DFT results

Formula	Case	Method	Remark	Result
bare W(110)	reaction AlCl3 → AlCl2* + Cl* at a full inhibitor layer of butanethiol (bound by BuSH → C4H9* + S* + ½ H2; 2.7 per nm²), 1.48 nm² cell	optB88-vdW//r²SCAN+rVV10	not checked against measurements; the inhibitors move aside, over an unknown barrier	reaction energy with the products still adsorbed, referenced to the separated reactants -1.92 eV
decomposition of surface-bound CH₄ to surface-bound CH₃ and H on Ir(111) with 7.8 coadsorbed CH per nm²	1.03 nm² cell	rev-vdW-DF2	not checked against measurements	surface reaction energy ΔE, each adsorbate in its own cell 0.28 eV
N₂O* dissociation to N₂* and O* on the Ru(0001) surface with 1.9 preadsorbed EtCp ligands per nm²	1.59 nm² cell	optB88-vdW//rev-vdW-DF2	not checked against measurements	surface reaction energy ΔE, each adsorbate in its own cell -2.65 eV
amorphous Al₂O₃ film surface with an areal OH density of 7.2/nm²	reaction [C6H4N3]* + Mo(CO)6 → [C6H4N3]Mo(CO)5* + CO at a full inhibitor layer of benzotriazole (bound by benzotriazole + OH* → C6H4N3* + H2O; 3.6 per nm²), less one molecule per cell,, 1.11 nm² cell	ωB97M-V//r²SCAN+rVV10	not checked against measurements; one patch of a glass that a learned potential made; the slab has a lower form	reaction energy with the products still adsorbed, referenced to the separated reactants -0.43 eV; E(separated products) − E(separated reactants) -0.22 eV
the reaction Ti(N(CH3)2)3(Cp)* + H* → Ti(N(CH3)2)3* + CpH* on Al-terminated γ-TiAl(110)	-	RPBE//rev-vdW-DF2	this method puts whole depositions too far uphill	surface reaction energy ΔE, each adsorbate in its own cell -0.24 eV
ligand dissociation step Al(CH₃CH(CH₂)CH₃)(CH₃)_ads → Al(CH₃CH(CH₂)CH₃)_ads + CH₃_ads on the Al-terminated Al₃Ta(110) slab	-	rev-vdW-DF2	this method puts whole depositions too far uphill	surface reaction energy ΔE, each adsorbate in its own cell 0.24 eV
β-phase Si₃N₄(0001) covered by 6.0 OH and 6.0 NH per nm²	reaction O-H* + Hf(NEtMe)4 → O-Hf(NEtMe)3* + HNEtMe (Hf(NEtMe)4 = tetrakis(ethylmethylamido)hafnium), 1.50 nm² cell	r²SCAN+rVV10	not checked against measurements; the slab has a lower form	reaction energy with the products still adsorbed, referenced to the separated reactants -1.82 eV; E(separated products) − E(separated reactants) -1.63 eV; ΔE_des (gaseous product) 0.19 eV
CH₃Cl* → CH₃* + Cl* on Mo(110)	-	r²SCAN+rVV10//rev-vdW-DF2	not checked against measurements	surface reaction energy ΔE, each adsorbate in its own cell -2.74 eV
the reaction CH3CH2CH2CH2* → CH3CH2CH2CH* + H* on Co/Si-terminated CoSi(100)	-	optB88-vdW//rev-vdW-DF2	not checked against measurements	surface reaction energy ΔE, each adsorbate in its own cell 0.50 eV
SiIN(CH₃)₂(ads) → N(CH₃)₂(ads) + SiI(ads) on TiSi(210) (Si termination, cell axes b < c < a)	-	RPBE//rev-vdW-DF2	not checked against measurements	surface reaction energy ΔE, each adsorbate in its own cell 0.55 eV
decomposition of adsorbed Mo(HCl)(NH₂)Cl to adsorbed Mo(NH₂)Cl and HCl over the Mo/N-terminated (001) surface of β-Mo₂N	-	rev-vdW-DF2	this method puts whole depositions too far uphill; the program warned about an electronic state	surface reaction energy ΔE, each adsorbate in its own cell 0.00 eV
loss of one F atom from adsorbed SiFI to the surface, forming SiI* and F*, on Si-terminated Mo₃Si(110)	-	rev-vdW-DF2	not checked against measurements	surface reaction energy ΔE, each adsorbate in its own cell 0.26 eV
Al(CH₂CHCH₂)(CH₃)* fragmentation step giving Al(CH₃)* + CH₂CHCH₂* on a RhAl(110) slab with an Al/Rh mixed termination	-	optB88-vdW//rev-vdW-DF2	this method puts whole depositions too far uphill	surface reaction energy ΔE, each adsorbate in its own cell -0.46 eV
amorphous Ta₂O₅ film surface with an areal OH density of 4.7/nm²	reaction [C5H7O2]* + HfCl4 → Cl* + [C5H7O2]HfCl3* at a full inhibitor layer of acetylacetone (enol) (bound by Hacac + OH* → C5H7O2* + H2O; 3.1 per nm²), less one molecule per cell,, 1.27 nm² cell	HSE06-D3(BJ)//r²SCAN+rVV10	not checked against measurements; one patch of a glass that a learned potential made; the slab has a lower form	reaction energy with the products still adsorbed, referenced to the separated reactants -1.04 eV
borophosphosilicate glass with a 3:2:14 molar ratio of boron to phosphorus to silicon (model composition Si₂₈B₆P₄O₇₅)	reaction P=O + H2O → P(OH)-OH of one molecule with one P=O bond, at one 1.45 Å bond picked as typical, with the attacked P bonded to O at 1.45, O at 1.56, O at 1.57 and O at 1.61 Å, and the double bond's O to 1 P	r²SCAN+rVV10	this method missed its lab check on reaction energies; the glass is a bond-switching model	E(product) − E(empty glass) − E(free molecule) -0.15 eV
a-HfO₂ surface, F surface density 6.7 nm⁻²	ligand transfer F* + Hacac → acac* + HF, which hands acac to a top Hf atom (originally bonded to 5 F and 1 O), 1.19 nm² cell	r²SCAN+rVV10	not checked against measurements; one patch of a glass that a learned potential made; the product has a lower form; the surface is metastable, as it has a lower form	energy of reaction between the separated reactants and the separated products 0.46 eV; energy to desorb the gaseous product 1.18 eV
otherwise clean silicon(001)-2×1 with one germanium atom in the nearest like top site not bonded to the site	reaction SiH2* → SiH* + H* (decomposition of an adsorbed fragment; the group's H moves to a surface Si atom that is bonded to its site) bridging neighbouring atoms of two dimers in one row (Si and Si), 2.36 nm² cell	rev-vdW-DF2//r²SCAN+rVV10	not checked against measurements; the reference surface relaxed to a lower form	net energy change on reaction, ΔE -0.01 eV; ΔE_r (product at best site found) -0.54 eV
dissociation of adsorbed COOH into adsorbed CO₂ and H on the Al/Co-terminated CoAl(110) surface	-	optB88-vdW//rev-vdW-DF2	not checked against measurements	surface reaction energy ΔE, each adsorbate in its own cell -0.55 eV
amorphous TiO₂ film surface with an areal OH density of 4.1/nm²	reaction MoCl5 → MoCl4* + Cl* at a full inhibitor layer of 3-hexyne (bound by hexyne + H* → C6H11*; 2.7 per nm²), 1.46 nm² cell	optB88-vdW//r²SCAN+rVV10	not checked against measurements; one patch of a glass that a learned potential made	reaction energy with the products still adsorbed, referenced to the separated reactants -0.81 eV
I elimination from cyclo[CH(SiI₂)CHCHCHCH]* to give cyclo[CH(SiI)CHCHCHCH]* + I* on the Si-terminated (011) face of RhSi in the MnP structure (b < a < c)	-	RPBE//rev-vdW-DF2	not checked against measurements	surface reaction energy ΔE, each adsorbate in its own cell 0.12 eV
reaction Ti(N(CH3)2)2CpN* → Ti(N(CH3)2)2(Cp)* + N* on N/Ti-terminated TiN(100)	-	RPBE//rev-vdW-DF2	this method puts whole depositions too far uphill	surface reaction energy ΔE, each adsorbate in its own cell 1.53 eV
reaction Al(CH3)2(Cp)* → Al(CH3)2* + (Cp)* on Al/Ir-terminated IrAl(110)	-	RPBE//rev-vdW-DF2	this method puts whole depositions too far uphill	surface reaction energy ΔE, each adsorbate in its own cell 0.00 eV
surface reaction SiI₂N(C(CH₃)(NCH₃))(CH₃)(ads) → SiIN(C(CH₃)(NCH₃))(CH₃)(ads) + I(ads) on CoSi₂(111) with Si termination	-	optB88-vdW//rev-vdW-DF2	not checked against measurements	surface reaction energy ΔE, each adsorbate in its own cell -0.30 eV
the reaction AlHI* → AlI* + H* on Al-terminated θ-CuAl2(001)	-	RPBE//rev-vdW-DF2	this method puts whole depositions too far uphill	surface reaction energy ΔE, each adsorbate in its own cell 0.14 eV
SiH₃F* → SiH₃* + F* step on the Si-terminated IrSi(011) slab (axes b < a < c)	-	optB88-vdW//rev-vdW-DF2	not checked against measurements	surface reaction energy ΔE, each adsorbate in its own cell -1.50 eV
clean C54-TiSi₂(001)	reaction Hf(NMe2)4 → C8H23HfN4* + H* (by C-H scission; Hf(NMe2)4 = tetrakis(dimethylamido)hafnium) at a full inhibitor layer of butanethiol (bound by BuSH → C4H9S* + H*; 5.1 per nm²), 1.57 nm² cell	rev-vdW-DF2//r²SCAN+rVV10	not checked against measurements; a product has no bond to the surface, and might desorb; the slab has a lower form	reaction energy with the products still adsorbed, referenced to the separated reactants 1.46 eV
hydroxylated α-cristobalite SiO₂(101) with 4.9 single silanols per nm²	reaction O-Sn(NMe2)3* + H → O-Sn(NMe2)2* + HNMe2 (ligand's removal by a hydrogen atom; following O-H* + Sn(NMe2)4 → O-Sn(NMe2)3* + HNMe2; the grafted Sn is bonded to one O of the surface), 1.63 nm² cell	HSE06-D3(BJ)//r²SCAN+rVV10 with a CCSD(T) cluster correction	not checked against measurements	E(separated products) − E(separated reactants) -1.49 eV; ΔE_rxn from the separated reactants to the adsorbed products, prior to desorption -2.41 eV; desorption energy of the volatile product 0.93 eV
RuAl(110) with 4.0 Br per nm² on its terrace	etch step *AlBr2 + *Br → AlBr3(g) (the Al is an adatom, and takes Br from the terrace), 1.00 nm² cell	rev-vdW-DF2//r²SCAN+rVV10	not checked against measurements; its electronic state is in doubt; r2SCAN+rVV10's magnetism here may be an artefact	E_rxn to the isolated products 2.55 eV; ΔE_rxn (to adsorbed products) 0.11 eV; energy to desorb the gaseous product 2.44 eV; reaction energy with the product kept adsorbed in its lowest-energy geometry found -0.08 eV; product desorption energy, starting from its lowest-energy adsorption mode found 2.63 eV
reaction Ru(Me-amd)2(CO)* → Ru(Me-amd)(CO)* + Me-amd* on Ru/Si-terminated CsCl-type RuSi(110)	Me-amd: N,N'-dimethylacetamidinate	RPBE//rev-vdW-DF2	this method puts whole depositions too far uphill	surface reaction energy ΔE, each adsorbate in its own cell -0.59 eV
amorphous phase of HfAl₂O₅	reaction Hf-O + HF → Hf-F + H-O of one molecule with one Hf-O bond, at one 2.01 Å bond picked for a low transition state, with the attacked Hf bonded to 6 O, and the leaving O to 2 Al and 1 Hf at angles of 107° and 136° to the bond	r²SCAN+rVV10	this method missed its lab check on reaction energies; a learned potential made the glass; other bonds change too; the search is unsure in glasses with a metal; the molecule falls apart with no barrier; the attacked bond doesn't fully break	E(product) − E(empty glass) − E(free molecule) -0.24 eV
dissociation of MoOCl₄* into MoCl₄* and O* on Si-terminated hexagonal MoSi₂(10-11)	-	optB88-vdW//rev-vdW-DF2	this method puts whole depositions too far uphill; the surface itself rearranges	surface reaction energy ΔE, each adsorbate in its own cell 0.08 eV
Si(001)-2x1:H containing one Ga atom in the subsurface position right below the reaction site	reaction H* + H* → H2(g) (recombinative desorption) at neighbouring atoms of two dimers in one row (Si-H and Si-H), 2.36 nm² cell	rev-vdW-DF2//r²SCAN+rVV10	not checked against measurements	energy of reaction to the separated products 1.46 eV; reaction energy with products still adsorbed 1.40 eV; desorption energy of the volatile product 0.06 eV